Relaxed structures from a DFT study of Pd at the Σ17 (410)[001] symmetric tilt grain boundary in fcc Cu

They can include metastable forms and reference structures, such as a clean host or a free molecule. Learned potentials proposed many of the starting structures, and made any amorphous part.

A periodic cell (Cu161Pd), relaxed in r2SCAN with the first 27 atoms held:
162
Lattice="5.3635 -7.3714 0 5.3635 7.3714 0 0 0 23.923" pbc="T T T"
Cu 3.576 -4.219 0
Cu 7.151 -4.219 0
Cu 1.788 -2.368 0
Cu 5.363 -2.368 0
Cu 8.939 -2.368 0
Cu 3.576 -0.563 0
Cu 7.151 -0.563 0
Cu 5.363 3.152 0
Cu 5.363 6.808 0
Cu 5.363 -5.794 1.153
Cu 3.576 1.577 1.153
Cu 7.151 1.577 1.153
Cu 1.788 -0.205 1.53
Cu 5.363 -0.205 1.53
Cu 8.939 -0.205 1.53
Cu 3.576 -2.046 1.851
Cu 7.151 -2.046 1.851
Cu 5.363 5.325 1.851
Cu 3.576 -2.046 22.072
Cu 7.151 -2.046 22.072
Cu 5.363 5.325 22.072
Cu 1.788 -0.205 22.393
Cu 5.363 -0.205 22.393
Cu 8.939 -0.205 22.393
Cu 5.363 -5.794 22.77
Cu 3.576 1.577 22.77
Cu 7.151 1.577 22.77
Cu 5.364 -3.662 2.193
Cu 3.576 3.709 2.194
Cu 7.151 3.71 2.195
Cu 1.789 2.005 2.735
Cu 5.364 2.005 2.736
Cu 8.939 2.005 2.735
Cu 5.364 -7.179 3.204
Cu 3.577 0.191 3.203
Cu 7.152 0.191 3.204
Cu 1.79 -1.551 3.612
Cu 5.366 -1.552 3.612
Cu 8.941 -1.552 3.612
Cu 3.577 -3.252 4.023
Cu 7.153 -3.252 4.023
Cu 5.365 4.12 4.024
Cu 5.366 -4.967 4.435
Cu 3.578 2.404 4.436
Cu 7.153 2.404 4.436
Cu 5.366 0.649 4.894
Cu 1.791 0.651 4.892
Cu 8.941 0.651 4.892
Cu 5.367 6.274 5.349
Cu 3.581 -1.099 5.351
Cu 7.154 -1.099 5.351
Cu 5.368 -2.825 5.777
Cu 3.579 4.546 5.776
Cu 7.157 4.546 5.775
Cu 3.581 -4.545 6.183
Cu 7.157 -4.545 6.183
Cu 5.368 2.824 6.183
Cu 5.369 -6.271 6.605
Cu 3.582 1.097 6.605
Cu 7.157 1.098 6.605
Cu 5.37 -0.655 7.07
Cu 1.795 -0.65 7.06
Cu 8.946 -0.649 7.061
Cu 3.585 -2.405 7.526
Cu 7.157 -2.404 7.527
Cu 5.371 4.969 7.517
Cu 5.372 -4.117 7.939
Cu 3.585 3.25 7.935
Cu 7.158 3.25 7.935
Cu 5.371 1.547 8.345
Cu 1.795 1.554 8.343
Cu 8.946 1.554 8.343
Cu 3.583 -0.192 8.751
Cu 7.161 -0.192 8.751
Cu 5.372 7.185 8.751
Cu 1.788 -2.003 9.213
Cu 5.372 -2.012 9.244
Cu 8.958 -2.003 9.214
Cu 3.573 -3.711 9.769
Cu 7.172 -3.711 9.77
Cu 5.373 3.661 9.765
Cu 5.372 -5.322 10.108
Cu 3.591 2.039 10.103
Cu 7.153 2.038 10.103
Cu 1.794 0.208 10.424
Cu 5.373 0.195 10.429
Cu 8.953 0.207 10.424
Cu 3.55 -1.563 10.801
Cu 7.195 -1.563 10.802
Cu 5.375 5.795 10.806
Cu 5.373 -6.811 11.958
Pd 5.372 -3.131 11.957
Cu 3.588 0.56 11.959
Cu 7.158 0.559 11.959
Cu 1.826 2.335 11.96
Cu 8.917 2.335 11.96
Cu 5.372 2.36 11.96
Cu 3.595 4.209 11.957
Cu 7.15 4.208 11.964
Cu 3.55 -1.566 13.12
Cu 7.197 -1.567 13.119
Cu 5.371 5.792 13.114
Cu 1.792 0.208 13.494
Cu 5.372 0.194 13.489
Cu 8.952 0.208 13.494
Cu 5.372 -5.325 13.81
Cu 3.591 2.036 13.816
Cu 7.152 2.036 13.816
Cu 3.573 -3.714 14.152
Cu 7.171 -3.715 14.153
Cu 5.372 3.659 14.158
Cu 1.786 -2.005 14.707
Cu 5.372 -2.015 14.675
Cu 8.957 -2.005 14.708
Cu 3.581 -0.193 15.169
Cu 7.161 -0.193 15.169
Cu 5.371 7.183 15.169
Cu 5.371 1.545 15.577
Cu 1.795 1.551 15.579
Cu 8.947 1.552 15.578
Cu 5.372 -4.121 15.98
Cu 3.584 3.247 15.986
Cu 7.158 3.248 15.985
Cu 3.585 -2.406 16.393
Cu 7.157 -2.405 16.394
Cu 5.37 4.968 16.405
Cu 1.794 -0.65 16.861
Cu 5.369 -0.656 16.85
Cu 8.945 -0.65 16.861
Cu 5.369 -6.273 17.316
Cu 3.581 1.095 17.317
Cu 7.157 1.095 17.316
Cu 3.581 -4.546 17.739
Cu 7.156 -4.546 17.739
Cu 5.369 2.824 17.739
Cu 5.367 -2.827 18.144
Cu 3.578 4.545 18.146
Cu 7.157 4.545 18.146
Cu 3.58 -1.099 18.57
Cu 7.154 -1.099 18.57
Cu 5.367 6.275 18.573
Cu 5.367 0.648 19.026
Cu 1.792 0.65 19.03
Cu 8.942 0.65 19.03
Cu 5.366 -4.968 19.488
Cu 3.578 2.403 19.486
Cu 7.153 2.403 19.486
Cu 3.577 -3.251 19.9
Cu 7.152 -3.251 19.9
Cu 5.365 4.121 19.898
Cu 1.79 -1.551 20.31
Cu 5.365 -1.552 20.309
Cu 8.94 -1.551 20.31
Cu 5.365 -7.179 20.72
Cu 3.577 0.191 20.719
Cu 7.152 0.191 20.719
Cu 1.789 2.006 21.188
Cu 5.364 2.005 21.186
Cu 8.939 2.006 21.188
Cu 5.364 -3.661 21.728
Cu 3.577 3.71 21.727
Cu 7.151 3.71 21.728

A periodic cell (Cu161Pd), relaxed in r2SCAN with the first 27 atoms held:
162
Lattice="5.3635 -7.3714 0 5.3635 7.3714 0 0 0 23.923" pbc="T T T"
Cu 3.576 -4.219 0
Cu 7.151 -4.219 0
Cu 1.788 -2.368 0
Cu 5.363 -2.368 0
Cu 8.939 -2.368 0
Cu 3.576 -0.563 0
Cu 7.151 -0.563 0
Cu 5.363 3.152 0
Cu 5.363 6.808 0
Cu 5.363 -5.794 1.153
Cu 3.576 1.577 1.153
Cu 7.151 1.577 1.153
Cu 1.788 -0.205 1.53
Cu 5.363 -0.205 1.53
Cu 8.939 -0.205 1.53
Cu 3.576 -2.046 1.851
Cu 7.151 -2.046 1.851
Cu 5.363 5.325 1.851
Cu 3.576 -2.046 22.072
Cu 7.151 -2.046 22.072
Cu 5.363 5.325 22.072
Cu 1.788 -0.205 22.393
Cu 5.363 -0.205 22.393
Cu 8.939 -0.205 22.393
Cu 5.363 -5.794 22.77
Cu 3.576 1.577 22.77
Cu 7.151 1.577 22.77
Cu 5.364 -3.662 2.192
Cu 3.576 3.709 2.192
Cu 7.151 3.71 2.192
Cu 1.788 2.006 2.732
Cu 5.364 2.005 2.732
Cu 8.94 2.005 2.732
Cu 5.364 -7.18 3.201
Cu 3.577 0.191 3.201
Cu 7.153 0.19 3.2
Cu 1.789 -1.551 3.609
Cu 5.365 -1.553 3.607
Cu 8.942 -1.553 3.607
Cu 3.575 -3.253 4.019
Cu 7.153 -3.253 4.02
Cu 5.367 4.118 4.019
Cu 5.363 -4.969 4.431
Cu 3.58 2.402 4.431
Cu 7.153 2.399 4.431
Cu 5.369 0.647 4.888
Cu 8.94 0.647 4.888
Cu 1.79 0.653 4.888
Cu 3.581 -1.098 5.344
Cu 7.155 -1.101 5.344
Cu 5.366 6.273 5.345
Cu 5.365 -2.826 5.766
Cu 3.583 4.545 5.766
Cu 7.156 4.545 5.771
Cu 3.573 -4.552 6.175
Cu 7.156 -4.546 6.175
Cu 5.376 2.819 6.175
Cu 5.362 -6.274 6.599
Cu 3.588 1.097 6.598
Cu 7.157 1.089 6.607
Cu 1.795 -0.647 7.049
Cu 5.372 -0.656 7.06
Cu 8.944 -0.656 7.061
Cu 3.58 -2.405 7.511
Cu 7.159 -2.402 7.506
Cu 5.374 4.966 7.511
Cu 5.355 -4.122 7.914
Cu 3.602 3.25 7.914
Cu 7.159 3.248 7.935
Cu 1.796 1.547 8.322
Cu 5.382 1.544 8.346
Cu 8.934 1.544 8.345
Cu 3.586 -0.19 8.743
Cu 5.37 7.181 8.742
Cu 7.159 -0.212 8.764
Cu 1.797 -1.988 9.195
Cu 5.355 -2.012 9.223
Cu 8.964 -2.013 9.223
Cu 7.16 -3.711 9.659
Cu 3.561 -3.705 9.77
Cu 5.397 3.666 9.769
Cu 5.346 -5.33 10.073
Cu 3.61 2.044 10.076
Cu 7.16 2.021 10.114
Cu 1.797 0.231 10.411
Cu 5.368 0.185 10.434
Cu 8.951 0.183 10.434
Cu 3.547 -1.557 10.803
Cu 7.159 -1.629 10.806
Cu 5.412 5.814 10.802
Cu 3.711 4.291 11.941
Cu 5.376 -6.797 11.959
Pd 7.157 -4.873 11.961
Cu 5.243 -3.078 11.954
Cu 7.16 0.517 11.959
Cu 3.579 0.576 11.96
Cu 5.382 2.347 11.961
Cu 8.939 2.345 11.961
Cu 7.162 4.202 11.963
Cu 3.549 -1.563 13.118
Cu 7.162 -1.636 13.112
Cu 5.405 5.806 13.116
Cu 1.795 0.228 13.507
Cu 5.368 0.183 13.485
Cu 8.95 0.182 13.486
Cu 5.344 -5.333 13.847
Cu 3.609 2.039 13.846
Cu 7.16 2.019 13.807
Cu 3.561 -3.709 14.153
Cu 5.394 3.661 14.154
Cu 7.16 -3.715 14.264
Cu 1.794 -1.992 14.721
Cu 5.356 -2.015 14.698
Cu 8.963 -2.015 14.7
Cu 3.584 -0.194 15.177
Cu 7.159 -0.215 15.155
Cu 5.368 7.177 15.176
Cu 1.795 1.543 15.599
Cu 5.382 1.54 15.578
Cu 8.934 1.54 15.577
Cu 5.354 -4.125 16.007
Cu 3.6 3.246 16.007
Cu 7.159 3.245 15.986
Cu 3.579 -2.407 16.408
Cu 7.158 -2.403 16.415
Cu 5.373 4.965 16.409
Cu 5.37 -0.657 16.861
Cu 8.943 -0.657 16.862
Cu 1.793 -0.65 16.871
Cu 5.362 -6.278 17.323
Cu 3.587 1.093 17.323
Cu 7.157 1.086 17.315
Cu 3.573 -4.552 17.747
Cu 7.156 -4.549 17.747
Cu 5.376 2.819 17.747
Cu 5.363 -2.828 18.156
Cu 3.583 4.543 18.156
Cu 7.155 4.543 18.151
Cu 3.58 -1.099 18.577
Cu 7.155 -1.101 18.578
Cu 5.366 6.272 18.577
Cu 1.791 0.65 19.034
Cu 5.369 0.646 19.033
Cu 8.94 0.646 19.034
Cu 5.363 -4.971 19.491
Cu 3.58 2.401 19.491
Cu 7.153 2.399 19.491
Cu 3.575 -3.253 19.904
Cu 7.153 -3.253 19.902
Cu 5.367 4.119 19.904
Cu 1.789 -1.552 20.312
Cu 5.364 -1.553 20.314
Cu 8.941 -1.553 20.314
Cu 5.365 -7.18 20.721
Cu 3.577 0.191 20.722
Cu 7.152 0.19 20.722
Cu 1.788 2.006 21.19
Cu 5.365 2.005 21.191
Cu 8.939 2.006 21.191
Cu 5.363 -3.661 21.73
Cu 3.576 3.71 21.73
Cu 7.152 3.71 21.73

A periodic cell (Cu161Pd), relaxed in r2SCAN with the first 27 atoms held:
162
Lattice="5.3635 -7.3714 0 5.3635 7.3714 0 0 0 23.923" pbc="T T T"
Cu 3.576 -4.219 0
Cu 7.151 -4.219 0
Cu 1.788 -2.368 0
Cu 5.363 -2.368 0
Cu 8.939 -2.368 0
Cu 3.576 -0.563 0
Cu 7.151 -0.563 0
Cu 5.363 3.152 0
Cu 5.363 6.808 0
Cu 5.363 -5.794 1.153
Cu 3.576 1.577 1.153
Cu 7.151 1.577 1.153
Cu 1.788 -0.205 1.53
Cu 5.363 -0.205 1.53
Cu 8.939 -0.205 1.53
Cu 3.576 -2.046 1.851
Cu 7.151 -2.046 1.851
Cu 5.363 5.325 1.851
Cu 3.576 -2.046 22.072
Cu 7.151 -2.046 22.072
Cu 5.363 5.325 22.072
Cu 1.788 -0.205 22.393
Cu 5.363 -0.205 22.393
Cu 8.939 -0.205 22.393
Cu 5.363 -5.794 22.77
Cu 3.576 1.577 22.77
Cu 7.151 1.577 22.77
Cu 5.365 -3.661 2.192
Cu 3.575 3.71 2.192
Cu 7.152 3.71 2.191
Cu 1.788 2.006 2.733
Cu 5.363 2.008 2.731
Cu 8.941 2.007 2.731
Cu 5.366 -7.18 3.201
Cu 3.575 0.191 3.201
Cu 7.152 0.192 3.199
Cu 1.79 -1.553 3.609
Cu 5.365 -1.552 3.609
Cu 8.942 -1.552 3.608
Cu 3.578 -3.253 4.02
Cu 7.153 -3.251 4.023
Cu 5.364 4.119 4.02
Cu 5.368 -4.967 4.433
Cu 3.576 2.404 4.433
Cu 7.153 2.405 4.429
Cu 1.791 0.65 4.892
Cu 5.364 0.653 4.882
Cu 8.944 0.654 4.882
Cu 3.579 -1.101 5.346
Cu 7.156 -1.095 5.341
Cu 5.369 6.272 5.345
Cu 5.368 -2.826 5.771
Cu 3.582 4.546 5.771
Cu 7.156 4.543 5.77
Cu 3.583 -4.546 6.179
Cu 7.158 -4.547 6.184
Cu 5.367 2.825 6.179
Cu 5.369 -6.274 6.6
Cu 3.582 1.096 6.6
Cu 7.157 1.103 6.591
Cu 5.369 -0.644 7.047
Cu 8.949 -0.643 7.047
Cu 1.795 -0.661 7.06
Cu 3.58 -2.406 7.518
Cu 7.16 -2.393 7.499
Cu 5.374 4.965 7.518
Cu 5.368 -4.122 7.933
Cu 3.589 3.248 7.934
Cu 7.159 3.253 7.933
Cu 1.795 1.518 8.331
Cu 5.377 1.55 8.335
Cu 8.94 1.551 8.336
Cu 7.16 -0.176 8.734
Cu 3.584 -0.202 8.751
Cu 5.373 7.169 8.751
Cu 1.797 -2.017 9.238
Cu 5.365 -1.961 9.199
Cu 8.957 -1.961 9.199
Cu 3.605 -3.709 9.763
Pd 7.161 -3.71 9.839
Cu 5.352 3.663 9.762
Cu 5.331 -5.389 10.104
Cu 3.626 1.982 10.105
Cu 7.159 2.067 10.111
Cu 1.798 0.19 10.439
Cu 5.383 0.223 10.432
Cu 8.938 0.223 10.432
Cu 3.603 -1.581 10.812
Cu 7.162 -1.484 10.824
Cu 5.356 5.789 10.813
Cu 7.16 4.221 11.937
Cu 5.365 -6.829 11.977
Cu 5.389 -3.153 12.006
Cu 3.592 0.543 11.978
Cu 7.161 0.605 11.981
Cu 1.795 2.304 12.02
Cu 5.364 2.381 11.973
Cu 8.956 2.381 11.973
Cu 3.566 4.217 12.016
Cu 3.584 -1.597 13.121
Cu 7.159 -1.567 13.125
Cu 5.373 5.776 13.121
Cu 1.796 0.179 13.504
Cu 5.376 0.206 13.505
Cu 8.943 0.205 13.505
Cu 5.371 -5.343 13.832
Cu 3.584 2.029 13.832
Cu 7.16 2.058 13.835
Cu 3.594 -3.719 14.174
Cu 7.159 -3.713 14.162
Cu 5.362 3.653 14.175
Cu 1.796 -2.022 14.708
Cu 5.374 -2.01 14.705
Cu 8.944 -2.01 14.704
Cu 3.584 -0.204 15.173
Cu 7.158 -0.193 15.179
Cu 5.368 7.167 15.174
Cu 1.795 1.541 15.582
Cu 5.37 1.545 15.59
Cu 8.947 1.545 15.59
Cu 5.375 -4.127 15.996
Cu 3.578 3.245 15.996
Cu 7.158 3.246 16.003
Cu 3.585 -2.41 16.407
Cu 7.158 -2.407 16.407
Cu 5.367 4.962 16.407
Cu 1.793 -0.657 16.862
Cu 5.368 -0.656 16.865
Cu 8.944 -0.656 16.865
Cu 5.37 -6.281 17.321
Cu 3.579 1.091 17.321
Cu 7.156 1.093 17.326
Cu 3.582 -4.55 17.748
Cu 7.156 -4.551 17.746
Cu 5.366 2.822 17.748
Cu 5.368 -2.829 18.152
Cu 3.578 4.543 18.153
Cu 7.155 4.544 18.153
Cu 3.579 -1.102 18.576
Cu 7.154 -1.1 18.577
Cu 5.367 6.27 18.576
Cu 1.791 0.646 19.033
Cu 5.365 0.647 19.034
Cu 8.943 0.648 19.034
Cu 5.366 -4.971 19.491
Cu 3.577 2.4 19.491
Cu 7.153 2.402 19.492
Cu 3.577 -3.252 19.904
Cu 7.152 -3.253 19.903
Cu 5.364 4.119 19.904
Cu 1.789 -1.553 20.314
Cu 5.364 -1.553 20.313
Cu 8.94 -1.552 20.312
Cu 5.365 -7.181 20.721
Cu 3.576 0.19 20.722
Cu 7.152 0.191 20.722
Cu 1.788 2.005 21.19
Cu 5.364 2.005 21.19
Cu 8.94 2.005 21.19
Cu 5.364 -3.661 21.73
Cu 3.576 3.71 21.73
Cu 7.152 3.71 21.73

A periodic cell (Cu161Pd), relaxed in r2SCAN with the first 27 atoms held:
162
Lattice="5.3635 -7.3714 0 5.3635 7.3714 0 0 0 23.923" pbc="T T T"
Cu 3.576 -4.219 0
Cu 7.151 -4.219 0
Cu 1.788 -2.368 0
Cu 5.363 -2.368 0
Cu 8.939 -2.368 0
Cu 3.576 -0.563 0
Cu 7.151 -0.563 0
Cu 5.363 3.152 0
Cu 5.363 6.808 0
Cu 5.363 -5.794 1.153
Cu 3.576 1.577 1.153
Cu 7.151 1.577 1.153
Cu 1.788 -0.205 1.53
Cu 5.363 -0.205 1.53
Cu 8.939 -0.205 1.53
Cu 3.576 -2.046 1.851
Cu 7.151 -2.046 1.851
Cu 5.363 5.325 1.851
Cu 3.576 -2.046 22.072
Cu 7.151 -2.046 22.072
Cu 5.363 5.325 22.072
Cu 1.788 -0.205 22.393
Cu 5.363 -0.205 22.393
Cu 8.939 -0.205 22.393
Cu 5.363 -5.794 22.77
Cu 3.576 1.577 22.77
Cu 7.151 1.577 22.77
Cu 5.364 -3.662 2.193
Cu 3.577 3.71 2.192
Cu 7.151 3.71 2.191
Cu 1.788 2.005 2.732
Cu 5.364 2.004 2.733
Cu 8.939 2.006 2.733
Cu 5.364 -7.177 3.201
Cu 3.577 0.191 3.202
Cu 7.152 0.19 3.202
Cu 1.79 -1.55 3.608
Cu 5.366 -1.552 3.606
Cu 8.941 -1.55 3.608
Cu 3.575 -3.252 4.018
Cu 7.155 -3.252 4.018
Cu 5.365 4.121 4.02
Cu 5.366 -4.966 4.434
Cu 3.58 2.401 4.43
Cu 7.151 2.402 4.43
Cu 5.366 0.645 4.891
Cu 1.792 0.653 4.889
Cu 8.941 0.653 4.889
Cu 3.579 -1.1 5.346
Cu 7.156 -1.1 5.347
Cu 5.367 6.279 5.344
Cu 5.369 -2.821 5.761
Cu 3.584 4.549 5.768
Cu 7.153 4.548 5.768
Cu 3.571 -4.547 6.173
Cu 7.167 -4.547 6.174
Cu 5.368 2.823 6.174
Cu 5.37 -6.269 6.604
Cu 3.589 1.092 6.603
Cu 7.149 1.092 6.603
Cu 5.37 -0.666 7.069
Cu 1.794 -0.645 7.055
Cu 8.947 -0.644 7.055
Cu 3.574 -2.405 7.515
Cu 7.169 -2.404 7.515
Cu 5.371 4.981 7.509
Cu 5.373 -4.104 7.883
Cu 3.607 3.251 7.926
Cu 7.136 3.251 7.925
Cu 1.82 1.55 8.333
Cu 5.371 1.537 8.345
Cu 8.922 1.55 8.331
Cu 3.586 -0.209 8.756
Cu 7.157 -0.209 8.755
Cu 5.372 7.191 8.756
Cu 1.776 -1.984 9.21
Cu 5.372 -2.047 9.24
Cu 8.971 -1.984 9.212
Cu 3.483 -3.679 9.738
Cu 7.261 -3.679 9.741
Cu 5.374 3.66 9.766
Cu 3.603 2.02 10.105
Cu 7.142 2.017 10.104
Pd 5.371 -5.244 10.152
Cu 1.806 0.194 10.445
Cu 5.373 0.178 10.428
Cu 8.939 0.193 10.444
Cu 3.578 -1.584 10.818
Cu 7.167 -1.583 10.817
Cu 5.375 5.789 10.819
Cu 5.372 -6.847 12.003
Cu 5.373 -3.15 12.045
Cu 3.597 0.552 11.97
Cu 7.15 0.552 11.97
Cu 1.846 2.372 11.997
Cu 5.373 2.361 11.967
Cu 8.897 2.374 11.995
Cu 3.606 4.224 11.975
Cu 7.138 4.226 11.986
Cu 3.58 -1.584 13.127
Cu 7.168 -1.585 13.126
Cu 5.369 5.778 13.132
Cu 1.807 0.202 13.505
Cu 5.373 0.193 13.508
Cu 8.937 0.204 13.506
Cu 5.372 -5.319 13.814
Cu 3.595 2.033 13.829
Cu 7.148 2.035 13.829
Cu 3.575 -3.716 14.177
Cu 7.17 -3.716 14.177
Cu 5.37 3.652 14.176
Cu 1.794 -2.009 14.71
Cu 5.373 -2.019 14.702
Cu 8.948 -2.008 14.713
Cu 3.584 -0.201 15.18
Cu 7.158 -0.2 15.18
Cu 5.371 7.181 15.168
Cu 1.796 1.546 15.584
Cu 5.371 1.542 15.592
Cu 8.946 1.547 15.585
Cu 5.371 -4.128 15.995
Cu 3.585 3.246 15.998
Cu 7.156 3.246 15.998
Cu 3.582 -2.409 16.408
Cu 7.158 -2.409 16.409
Cu 5.37 4.967 16.408
Cu 1.791 -0.654 16.865
Cu 5.369 -0.658 16.865
Cu 8.947 -0.653 16.866
Cu 5.369 -6.279 17.322
Cu 3.579 1.093 17.323
Cu 7.157 1.093 17.324
Cu 3.58 -4.551 17.747
Cu 7.156 -4.55 17.747
Cu 5.369 2.822 17.749
Cu 5.367 -2.83 18.152
Cu 3.58 4.543 18.154
Cu 7.154 4.543 18.153
Cu 3.579 -1.1 18.576
Cu 7.155 -1.1 18.576
Cu 5.367 6.272 18.578
Cu 1.791 0.648 19.034
Cu 5.366 0.648 19.032
Cu 8.943 0.648 19.035
Cu 5.365 -4.971 19.492
Cu 3.577 2.401 19.493
Cu 7.153 2.401 19.493
Cu 3.577 -3.252 19.903
Cu 7.153 -3.252 19.903
Cu 5.365 4.119 19.904
Cu 1.789 -1.552 20.313
Cu 5.365 -1.553 20.312
Cu 8.94 -1.552 20.313
Cu 5.365 -7.181 20.723
Cu 3.577 0.19 20.722
Cu 7.152 0.191 20.722
Cu 1.789 2.006 21.191
Cu 5.364 2.005 21.19
Cu 8.94 2.006 21.191
Cu 5.364 -3.661 21.731
Cu 3.576 3.71 21.731
Cu 7.152 3.71 21.73

A periodic cell (Cu162Pd), relaxed in r2SCAN with the first 27 atoms held:
163
Lattice="5.3635 -7.3714 0 5.3635 7.3714 0 0 0 23.923" pbc="T T T"
Cu 3.576 -4.219 0
Cu 7.151 -4.219 0
Cu 1.788 -2.368 0
Cu 5.363 -2.368 0
Cu 8.939 -2.368 0
Cu 3.576 -0.563 0
Cu 7.151 -0.563 0
Cu 5.363 3.152 0
Cu 5.363 6.808 0
Cu 5.363 -5.794 1.153
Cu 3.576 1.577 1.153
Cu 7.151 1.577 1.153
Cu 1.788 -0.205 1.53
Cu 5.363 -0.205 1.53
Cu 8.939 -0.205 1.53
Cu 3.576 -2.046 1.851
Cu 7.151 -2.046 1.851
Cu 5.363 5.325 1.851
Cu 3.576 -2.046 22.072
Cu 7.151 -2.046 22.072
Cu 5.363 5.325 22.072
Cu 1.788 -0.205 22.393
Cu 5.363 -0.205 22.393
Cu 8.939 -0.205 22.393
Cu 5.363 -5.794 22.77
Cu 3.576 1.577 22.77
Cu 7.151 1.577 22.77
Cu 5.364 -3.661 2.18
Cu 3.576 3.71 2.184
Cu 7.152 3.71 2.185
Cu 1.788 2.006 2.722
Cu 5.364 2.004 2.73
Cu 8.94 2.006 2.722
Cu 5.364 -7.183 3.192
Cu 3.578 0.188 3.197
Cu 7.15 0.187 3.197
Cu 1.795 -1.555 3.602
Cu 5.366 -1.556 3.603
Cu 8.936 -1.555 3.603
Cu 3.584 -3.256 4.008
Cu 7.147 -3.256 4.008
Cu 5.365 4.121 4.006
Cu 5.365 -4.97 4.415
Cu 3.573 2.401 4.414
Cu 7.158 2.401 4.414
Cu 1.789 0.648 4.87
Cu 5.367 0.639 4.883
Cu 8.943 0.647 4.87
Cu 3.589 -1.109 5.341
Cu 7.147 -1.109 5.343
Cu 5.367 6.266 5.324
Cu 5.368 -2.829 5.766
Cu 3.563 4.537 5.752
Cu 7.173 4.537 5.751
Cu 5.368 2.823 6.129
Cu 3.589 -4.55 6.161
Cu 7.148 -4.549 6.161
Cu 5.368 -6.274 6.579
Cu 3.574 1.088 6.571
Cu 7.164 1.088 6.571
Cu 1.791 -0.662 7.019
Cu 8.95 -0.663 7.021
Cu 5.371 -0.669 7.079
Cu 3.598 -2.412 7.528
Cu 7.145 -2.413 7.531
Cu 5.371 4.936 7.452
Cu 5.371 -4.111 7.928
Cu 3.574 3.237 7.899
Cu 7.17 3.237 7.9
Cu 5.371 1.578 8.244
Cu 1.793 1.536 8.303
Cu 8.948 1.535 8.305
Cu 3.556 -0.21 8.72
Cu 7.189 -0.211 8.719
Cu 5.372 7.161 8.708
Cu 1.738 -2.019 9.137
Cu 9.013 -2.026 9.145
Cu 5.369 -2.008 9.327
Cu 7.168 -3.753 9.741
Cu 3.574 -3.748 9.743
Cu 5.378 3.639 9.757
Cu 5.369 -5.389 10.038
Cu 3.588 2.026 10.071
Cu 7.16 2.02 10.071
Cu 5.373 0.335 10.246
Cu 1.785 0.214 10.402
Cu 8.963 0.203 10.404
Cu 3.371 -1.63 10.78
Cu 7.365 -1.634 10.772
Cu 5.384 5.802 10.8
Cu 3.685 4.156 11.946
Cu 5.374 -6.781 11.957
Pd 5.366 -3.567 11.955
Cu 5.372 -1.201 11.966
Cu 3.631 0.51 11.958
Cu 7.114 0.503 11.961
Cu 1.941 2.261 11.96
Cu 5.375 2.32 11.96
Cu 8.8 2.253 11.959
Cu 7.068 4.156 11.976
Cu 3.374 -1.628 13.149
Cu 7.378 -1.641 13.139
Cu 5.369 5.799 13.119
Cu 1.781 0.211 13.513
Cu 8.962 0.207 13.513
Cu 5.37 0.345 13.675
Cu 3.583 2.025 13.848
Cu 7.16 2.022 13.849
Cu 5.37 -5.39 13.876
Cu 7.165 -3.752 14.182
Cu 3.575 -3.75 14.177
Cu 5.372 3.637 14.166
Cu 5.374 -2.005 14.591
Cu 1.731 -2.021 14.779
Cu 9.009 -2.024 14.782
Cu 3.552 -0.209 15.201
Cu 7.189 -0.211 15.197
Cu 5.37 7.161 15.211
Cu 1.791 1.534 15.617
Cu 8.949 1.535 15.615
Cu 5.371 1.58 15.68
Cu 5.37 -4.113 15.989
Cu 3.571 3.235 16.022
Cu 7.169 3.237 16.02
Cu 3.597 -2.411 16.388
Cu 7.143 -2.411 16.392
Cu 5.369 4.936 16.47
Cu 5.37 -0.667 16.841
Cu 1.788 -0.661 16.901
Cu 8.947 -0.661 16.901
Cu 5.368 -6.276 17.343
Cu 7.164 1.087 17.349
Cu 3.572 1.087 17.35
Cu 3.589 -4.549 17.759
Cu 7.146 -4.549 17.76
Cu 5.368 2.824 17.794
Cu 5.366 -2.829 18.154
Cu 3.562 4.538 18.169
Cu 7.173 4.538 18.169
Cu 3.588 -1.107 18.579
Cu 7.146 -1.107 18.58
Cu 5.367 6.268 18.598
Cu 5.367 0.639 19.037
Cu 1.789 0.648 19.052
Cu 8.943 0.647 19.052
Cu 5.365 -4.971 19.507
Cu 3.572 2.401 19.508
Cu 7.158 2.401 19.507
Cu 3.583 -3.255 19.913
Cu 7.145 -3.254 19.913
Cu 5.365 4.123 19.916
Cu 1.795 -1.554 20.319
Cu 5.364 -1.555 20.317
Cu 8.935 -1.554 20.319
Cu 5.365 -7.183 20.731
Cu 3.579 0.188 20.725
Cu 7.15 0.188 20.726
Cu 1.788 2.008 21.201
Cu 5.364 2.005 21.192
Cu 8.94 2.007 21.201
Cu 5.364 -3.66 21.741
Cu 3.576 3.711 21.737
Cu 7.151 3.711 21.738
